DFT results

TM run on RuRhPtAl3 (Amm2), +3% biaxial strain in the (001) plane, other dimensions held finished: density of electronic states g(E) within roughly 0.2 eV on either side of the Fermi level = 0.243 states/eV per atom
r2SCAN+D3(BJ) run on Pt₃SSe₂Te₃ (No. 156) finished: density of electronic states g(E) within roughly 0.2 eV on either side of the Fermi level = 0.272 states/eV per atom
SOGGA run on LaCeIr2Ga6 (Amm2), +2% biaxial strain in the (001) plane finished: density of electronic states g(E) within roughly 0.2 eV on either side of the Fermi level = 0.982 states/eV per atom, elastic strain energy = 4.350 meV per atom, average in-plane stress (tensile positive) = 1.683 GPa
AM05 run on Ru3Ni2 (Cmmm) finished: density of electronic states g(E) within roughly 0.2 eV on either side of the Fermi level = 1.307 states/eV per atom